r²SCAN run on Na₂TlBiBr₆ in R3, #146 finished: effective mass of electrons = 1.26 m₀
MS0 run on Zr₂WNi in P4/mmm, #123 finished: cell volume per atom = 17.4 Å3/atom
PBEsol run on Hf₄Au₄InGa₃ in P-43m, #215, external pressure of 2 GPa finished: calculated band gap = 0.52 eV
r²SCAN run on PbGeSi₂O₈ in Immm, #71 finished: density = 6.649 g/cm^3, mean nearest-neighbor separation = 1.833 Å, unit-cell edge length a = 5.837 Å, length of lattice vector b = 6.185 Å, cell parameter along the c axis = 6.419 Å, Pb-site bond length averaged over the 6 nearest neighbours = 2.083 Å
HSE06 run on Ti₂Te in P6₃/mmc, #194 (remark: without LO-TO splitting) finished: highest Γ-point phonon frequency = 336 1/cm
r²SCAN run on RuNi₈ in I4/mmm, #139 finished: DOS near EF (about ±0.2 eV) = 0.861 states/eV per atom, spin polarisation of the electronic states near the Fermi level = -56.50 %, highest spin moment of any atom = 1.614 μB
HSE06 run on Mg₂PdZn in Immm, #71 finished: DOS near EF (about ±0.4 eV) = 0.256 states/eV per atom
r²SCAN run on SmAg₂In in I4/mmm, #139 finished: DOS near EF (about ±0.4 eV) = 1.127 states/eV per atom, highest spin moment of any atom = 5.560 μB
r²SCAN+SOC run on CrTiCN in R3m, at 7.5 GPa finished: magnetization M = 0.62 Bohr magnetons per atom
r²SCAN run on MnB₂ in Cmmm, #65 (remark: not the ground state) finished: magnetization M = 0.96 Bohr magnetons per atom [measured: MnB2 (AlB2 type, P6/mmm): saturation moment per atom = 0.0833 μB (bulk magnetic measurements)]
PBEsol run on Ba₂SrInC in P4/mmm, #123, fixed Ba₂SrInO cell finished: ρ0λ along c = 10.58 10⁻¹⁶ Ω m²
r²SCAN+rVV10 run on PbB₂HfO₆ in R-3, #148 finished: effective mass of electrons = 0.69 m₀
PBEsol run on Cu2ZnSnSe2S2 in Pmn21 finished: formation energy per atom = -0.41 eV per atom
r²SCAN run on CsKCdO₂ in C2/m, #12 finished: lowest q = 0 optical phonon frequency ν_opt (minus sign if imaginary) = 34.76 1/cm
PBEsol run on As₂SSe₂ in Immm, #71 finished: DOS near EF (about ±0.4 eV) = 0.334 states/eV per atom, Voigt–Reuss–Hill shear modulus = 29.46 GPa, E_VRH = 74.81 GPa, highest Γ-point phonon frequency of the simulation cell = 245.9 1/cm, ν_VRH = 0.270, vL (polycrystal) = 4.211 km s⁻¹
MACE-MPA-0 (machine-learned potential) run on ScPtCuIn in F-43m finished: B0 = 108 GPa
PBEsol run on Mg₂Sc₂MoWO₈ in C2/m, #12, -0.75% uniaxial deformation along [010] (remark: not the ground state) finished: highest spin moment of any atom = 0.974 μB, strain-induced change in total energy = 0.426 meV/atom, uniaxial stress σ (positive in tension) = -1.606 GPa
GFN1-xTB (tight binding) run on Ga₆NP₄As in P3m1, #156 (remark: without LO-TO splitting) finished: highest Γ-point phonon frequency = 416 1/cm
rVV10+U run on defect chalcopyrite MnGa₂S₄, +3% (001) biaxial strain finished: magnetization M = 0.71 Bohr magnetons per atom
r²SCAN run on Cs₂AlCl₅ in P4/mmm, #123 finished: lowest q = 0 optical phonon frequency ν_opt (minus sign if imaginary) = -109.4 1/cm
r²SCAN+D3(BJ) run on WSSe in P-3m1, #164, -2.4% (0001) biaxial strain finished: strain-induced change in total energy = 20.18 meV/atom, mean in-plane stress σ∥ (positive = tensile) = -7.209 GPa
r²SCAN-L run on Zr₃Ti₃Te₄ in Amm2, #38, +2% uniaxial deformation along [100] (remark: doubtful) finished: DOS near EF (about ±0.2 eV) = 0.529 states/eV per atom
PBEsol+D3(BJ) run on Mg₃NBi in Pm-3m, #221, external pressure of 15 GPa finished: calculated lowest direct band-gap energy E_dir = 0.919 eV
HSE06 run on MgZnS₂ in R3m, #160, -3% (0001) biaxial strain finished: calculated band gap = 3.74 eV